Formula; Case; Method; Remark; Result
bare Ru(0001); "reaction C7H18NSi* → CH2* + C6H16NSi* at a full inhibitor layer of (diethylamino)trimethylsilane (bound by SiMe3(NEt2) → SiC7H18N* + ½ H2; 1.9 per nm²), 1.57 nm² cell"; transition-state theory on r2SCAN+rVV10; "this method missed its lab check on layers' densities and losses; the products may lie far above their lowest places; with estimated vibrations"; log10 of the reverse rate constant in s⁻¹ at 250 °C 8.4
amorphous HfO₂ with 6.7 OH per 100 Å² of surface; "HfCl4 adsorbed on a full inhibitor layer of CF3C2H4SH (bound by CF3C2H4SH + OH* → C3H4SF3* + H2O; 3.3 per nm²), less one molecule per cell,, lateral cell area: 1.19 nm²"; transition-state theory on ωB97M-V//r2SCAN+rVV10; "not checked against measurements; one patch of a glass that a learned potential made; with estimated vibrations"; "activation energy for molecular desorption from the Arrhenius equation at 250 °C 1.66 eV; lg(k_des/s⁻¹), molecular desorption, T = 150 °C -2.5; lg(k_des/s⁻¹), molecular desorption, T = 250 °C 1.3; lg(k_des/s⁻¹), molecular desorption, T = 350 °C 3.8"
amorphous Si3N4 with 4.3 NH2 and 4.3 NH per nm², carrying the product of N-H* + Ru(dmpd)2 → N-Ru(dmpd)* + Hdmpd; reaction Ru(dmpd)* + H2 → RuH(dmpd)* + H* (with that H on an atom that held the fragment), lateral cell area: 1.16 nm²; HSE06-D3(BJ)//r2SCAN+rVV10; "not checked against measurements; its edge-sharing tetrahedra may be unusually reactive; one patch of a glass that a learned potential made; the precursor's own reaction is doubtful; the slab has a lower form"; "activation energy E_a referenced to the adsorbed state 0.48 eV; ΔE_TS (vs. separated reactants) 0.27 eV; reaction energy to the adsorbed products, relative to the separated reactants -0.47 eV"
amorphous Ta₂O₅ with 4.7 OH per 100 Å² of surface; reaction O-H* + SiMe3(NMe2) → O-SiMe3* + HNMe2 (SiMe3(NMe2) = (dimethylamino)trimethylsilane), 10 Pa gas pressure, 1.27 nm² cell; transition-state theory on HSE06-D3(BJ)//r2SCAN+rVV10; "not checked against measurements; one patch of a glass that a learned potential made; the slab has a lower form"; Arrhenius activation energy for product desorption into the gas phase at 250 °C 0.41 eV
TiN(111) with θ(O) = 1 at the next N sites and θ(H) = 1/3 on top of the O; "reaction Ru(C6H6)(chd) → C12H13Ru* + H* (by C-H scission; Ru(C6H6)(chd) = (benzene)(1,3-cyclohexadiene)ruthenium), 10 Pa gas pressure, 0.93 nm² cell"; transition-state theory on optB88-vdW//r2SCAN+rVV10; "r2SCAN+rVV10 missed its lab check on sticking probabilities; a higher saddle may lie on the way; a structure isn't fully relaxed; other bonds change too; with estimated vibrations"; lg(k/s⁻¹) for the reaction starting from the adsorbed state, 250 °C -13.7
amorphous MoO₃ surface bearing 4.1 OH groups per square nanometer, a model of the native oxide on Mo metal; "reaction [C4H10O3P]* + Ru(tmm)(CO)3 → [C4H10O3P]Ru(tmm)(CO)2* + CO (Ru(tmm)(CO)3 = tricarbonyl(trimethylenemethane)ruthenium) at a full inhibitor layer of butylphosphonic acid (bound by BuPO3H2 + OH* → PC4H10O3* + H2O; 3.4 per nm²), lateral cell area: 1.46 nm²"; HSE06-D3(BJ)//r2SCAN+rVV10; "not checked against measurements; an unconfirmed saddle; one patch of a glass that a learned potential made"; "ΔE_TS (vs. separated reactants) 1.36 eV; activation energy E_a referenced to the adsorbed state 1.88 eV"
bare NiAl(110); "reaction Ru(EtCp)2 → C14H17Ru* + H* (by C-H scission; Ru(EtCp)2 = bis(ethylcyclopentadienyl)ruthenium) at a full inhibitor layer of butanethiol (bound by BuSH → C4H9S* + ½ H2; 6.5 per nm²), less one molecule per cell,, 0.92 nm² cell"; r2SCAN+rVV10; "not checked against measurements; the reference layer relaxed to a lower form"; reaction energy to the adsorbed products, relative to the separated reactants 2.11 eV
NiSi(010) (bare, space group Pnma, shortest axis b); "reaction MoO2Cl2 → MoO2Cl* + Cl* at a full inhibitor layer of butanethiol (bound by BuSH → C4H9S* + H*; 4.4 per nm²), less one molecule per cell,, lateral cell area: 1.13 nm²"; optB88-vdW//r2SCAN+rVV10; "not checked against measurements; from a constrained structure, not a true saddle; the reference layer relaxed to a lower form; the slab has a lower form; the top may be a constrained point on the way into the layer"; "ΔE_TS (vs. separated reactants) -0.53 eV; ΔE_TS, inhibited minus uninhibited surface, each at its best site 1.29 eV"
bare tungsten(110); "reaction C8H10N* + H2 → PhNMe2 + H* at a full inhibitor layer of N,N-dimethylaniline (bound by PhNMe2 → C8H10N* + ½ H2; 2.0 per nm²), lateral cell area: 1.48 nm²"; RPBE//r2SCAN+rVV10; r2SCAN+rVV10 missed its lab check on layers' densities and losses; "activation energy E_a referenced to the adsorbed state 0.71 eV; ΔE_TS (vs. separated reactants) 0.77 eV; largest on-path barrier, referenced to a local minimum along the path 1.75 eV"
bare molybdenum(110); "reaction [C8H17S]* + MoO2Cl2 → Cl* + [C8H17S]MoO2Cl at a full inhibitor layer of 1-octanethiol (bound by OctSH → C8H17S* + ½ H2; 5.9 per nm²), less one molecule per cell,, lateral cell area: 1.54 nm²"; r2SCAN+rVV10; "not checked against measurements; the reference layer relaxed to a lower form"; overall reaction energy, separated reactants to separated products 2.06 eV
bare copper(110); reaction Ru(tmm)(CO)3 → Ru(tmm)(CO)2* + CO* (Ru(tmm)(CO)3 = tricarbonyl(trimethylenemethane)ruthenium), lateral cell area: 1.08 nm²; RPBE//r2SCAN+rVV10; "r2SCAN+rVV10 missed its lab check on barriers; a higher saddle may lie on the way"; ΔE_TS (vs. separated reactants) 0.80 eV
clean CoSi₂(111) terminated by a Si-Co-Si trilayer; "reaction Ru(tmm)(CO)3 → Ru(tmm)(CO)2* + CO* (with further changes of bonds; Ru(tmm)(CO)3 = tricarbonyl(trimethylenemethane)ruthenium), 10 Pa gas pressure, 1.10 nm² cell"; transition-state theory on r2SCAN+rVV10; "this method missed its lab check on sticking probabilities; a higher saddle may lie on the way; a lower path may exist; a lower, reacted state exists; includes a rearrangement of the surface; the adsorbed molecule has a nearly broken bond"; "Arrhenius activation energy referenced to the adsorbed state at 250 °C 1.18 eV; base-10 logarithm of the Arrhenius A factor for reaction from the adsorbed precursor state in s⁻¹ at 250 °C 13.5; lg(k/s⁻¹) for the reaction starting from the adsorbed state, 250 °C 2.1; log10 of forward reaction events per site per second at 250 °C, disregarding the reverse reaction 2.1"
amorphous Al₂O₃ with 7.2 OH per 100 Å² of surface; "reaction O-H* + InCp → O-In* + CpH (InCp = (cyclopentadienyl)indium) at a full inhibitor layer of aniline (bound by aniline + OH* → C6H6N* + H2O; 4.5 per nm²), less one molecule per cell,, 10 Pa gas pressure, 1.11 nm² cell"; transition-state theory on ωB97M-V//r2SCAN+rVV10; "not checked against measurements; one patch of a glass that a learned potential made; the slab has a lower form; with estimated vibrations"; "log10(net TOF / s⁻¹) at 150 °C, without competing reactions -5.1; log10(net TOF / s⁻¹) at 250 °C, without competing reactions -4.1; log10(net TOF / s⁻¹) at 350 °C, without competing reactions -3.4"
bare cobalt(0001); bis(ethylbenzene)molybdenum adsorbed, lateral cell area: 1.47 nm²; r2SCAN+rVV10; "a structure isn't fully relaxed; the adsorbed molecule has a nearly broken bond"; molecular E_ads, negative for exothermic adsorption -2.00 eV
(2×1)-reconstructed Si₀.₅Ge₀.₅(100) with each dimer atom capped by one H; reaction Si-H* + HfCp(NMe2)3 → Si-NMe2* + HfH(C5H5)(NMe2)2 (HfCp(NMe2)3 = (cyclopentadienyl)tris(dimethylamido)hafnium), 10 Pa gas pressure, 1.22 nm² cell; transition-state theory on rev-vdW-DF2//r2SCAN+rVV10; "this method missed its lab check on sticking probabilities; one random arrangement of the alloy; with estimated vibrations"; "log10(net TOF / s⁻¹) at 150 °C, without competing reactions -7.4; log10(net TOF / s⁻¹) at 250 °C, without competing reactions -6.5; log10(net TOF / s⁻¹) at 350 °C, without competing reactions -5.8; log10(net TOF / s⁻¹) at 450 °C, without competing reactions -5.3"
amorphous SiO2 with 4.1 OH per nm²; "reaction O-H* + Ru(tmm)(CO)3 → O-Ru(CO)3(tmm·H)* (Ru(tmm)(CO)3 = tricarbonyl(trimethylenemethane)ruthenium) at a full inhibitor layer of octylphosphonic acid (bound by OctPO3H2 + OH* → PC8H18O3* + H2O; 4.1 per nm²), less one molecule per cell,, 1.45 nm² cell"; optB88-vdW//r2SCAN+rVV10; "not checked against measurements; an unconfirmed saddle; one patch of a glass that a learned potential made; the reference layer relaxed to a lower form; the slab has a lower form"; "ΔE_TS (vs. separated reactants) 1.33 eV; activation energy E_a referenced to the adsorbed state 2.09 eV; ΔE_TS, inhibited minus uninhibited surface, each at its best site 1.43 eV"
bare Pt(111); "reaction [C4H9S]* + MoCl5 → Cl* + [C4H9S]MoCl4 at a full inhibitor layer of butanethiol (bound by BuSH → C4H9S* + ½ H2; 5.4 per nm²), 1.67 nm² cell"; r2SCAN+rVV10; -; "transition-state Bader charge of the reacting Pt atom 0.11 e; transition-state Bader charge of the reacting S atom -0.34 e; transition-state Bader charge of the reacting Mo atom 1.77 e; transition-state Bader charge of the reacting Cl atom -0.49 e"
TiC(100) (clean surface); bis(ethylcyclopentadienyl)ruthenium adsorbed, lateral cell area: 1.21 nm²; transition-state theory on rev-vdW-DF2//r2SCAN+rVV10; not checked against measurements; "activation energy for molecular desorption from the Arrhenius equation at 250 °C 0.77 eV; lg(k_des/s⁻¹), molecular desorption, T = 150 °C 8.7; lg(k_des/s⁻¹), molecular desorption, T = 250 °C 10.5; lg(k_des/s⁻¹), molecular desorption, T = 350 °C 11.6; lg(k_des/s⁻¹), molecular desorption, T = 450 °C 12.4"
Si(100)-(2×1), with one H on each dimer atom, carrying the product of Ru(dmbd)(CO)3 → Ru(dmbd)(CO)2* + CO; H2 adsorbed, lateral cell area: 1.18 nm²; r2SCAN+rVV10; -; "μ_cell(after adsorption) − μ_cell(before adsorption), positive for the positive end outward 0.00 e Å; zero-point vibrational energy correction to E_ads 0.05 eV; harmonic adsorption entropy at 250 °C and 1 bar -69 J/(mol K)"
OH-covered wurtzite CoO(0001) (5.7 bridging OH/nm²) as a model for the native oxide on Co; "reaction O-H* + Hf(NMe2)4 → O-Hf(NMe2)3* + HNMe2 (Hf(NMe2)4 = tetrakis(dimethylamido)hafnium) at a full inhibitor layer of bis(dimethylamino)dimethylsilane (bound by SiMe2(NMe2)2 + H* → SiC4H12N* + C2H7N; 2.8 per nm²), less one molecule per cell,, lateral cell area: 1.40 nm²"; HSE06-D3(BJ)//r2SCAN+rVV10; not checked against measurements; "reaction energy to the adsorbed products, relative to the separated reactants -0.31 eV; overall reaction energy, separated reactants to separated products -0.54 eV"
amorphous InGaZnO₄ with 6.9 OH per 100 Å² of surface; "reaction Hf(MeCp)2Me(OMe) → Hf(MeCp)2(OMe)* + Me* (with one of the surface's OH pulled off it and onto the Hf in the product's settled form, so that the unit has no bond to the surface; Hf(MeCp)2Me(OMe) = methoxo(methyl)bis(methylcyclopentadienyl)hafnium), lateral cell area: 1.16 nm²"; r2SCAN+rVV10; "one patch of a glass that a learned potential made; the slab has a lower form"; "transition-state Bader charge of the reacting O atom -1.27 e; transition-state Bader charge of the reacting Ga atom 1.95 e; transition-state Bader charge of the reacting Hf atom 2.33 e; transition-state Bader charge of the reacting C atom -0.53 e"
amorphous WO₃ with a surface OH density of 4.1 per nm², a proxy for native tungsten oxide, with the product of O-H* + MoO₂Br₂ → O-MoO₂Br* + HBr in place; reaction MoO2Br* + H2 → MoHOBr(OH)*, 10 Pa gas pressure, 1.46 nm² cell; transition-state theory on rev-vdW-DF2//r2SCAN+rVV10; "not checked against measurements; one patch of a glass that a learned potential made; with estimated vibrations"; lg(k/s⁻¹) for the reaction starting from the adsorbed state, 250 °C -3.6